Calculated properties

Zr₂Al₃C₃Bi₂ (P6₃/mmc) by r²SCAN+rVV10 => net moment 0.00 μB/atom
Al3WMo4O20 (P-1) by r²SCAN+U => energy of formation -2.19 eV/atom
Ag₂HgSnSe₄ (Pmn2₁) by r²SCAN+rVV10 => theoretical band gap 0.00 eV
Mg4BeGa4 (C2/m), (110) surface by r²SCAN => surface energy 0.83 J/m2
CuBS₂ (Pna2₁) by r²SCAN+rVV10 => net moment 0.00 μB/atom
Sr₅H₂Si₂O₈ (P2₁/c) by r²SCAN => hole self-trapping energy 1.28 eV, depth of the self-trapped hole's level 4.22 eV
TlLa₈Ga₃N₁₂ (P-1) by r²SCAN+rVV10 => energy of formation -1.18 eV/atom
Sc₂Se₃ (Fddd) by r²SCAN+rVV10 => volume 23.8 Å³/atom
SrBi₂O₆ (P-31m), Bi-site Sn (SnBi) by derived from HSE06, and from the study of a defect (r²SCAN, against HSE06's band edges, with one trapped carrier's self-interaction removed) => distance of the dopant's acceptor level from the nearer band edge 1.31 eV
Tl₂Ba₂₁F₄₈ (Immm) by r²SCAN => theoretical band gap 4.02 eV
FeCo₃Ge₄ (R3) by r²SCAN => net moment 0.38 μB/atom
Ba₄AsTe₂Br (I4/mmm) by r²SCAN+rVV10 => bulk modulus 31 GPa